DFT results

Q: What does DFT (PBEsol) give for TaTi$_3$P$_4$ (C2)?
A: The ΔE$_f$ is -1.1 eV atom⁻¹.

Q: What does DFT (PBEsol) give for Ga$_6$P$_2$As$_3$Sb (Pmm2)?
A: The calculated maximum gap around the Fermi energy is 0.247 eV and the calculated E$_{LUMO}$ − E$_{HOMO}$ is 0.247 eV.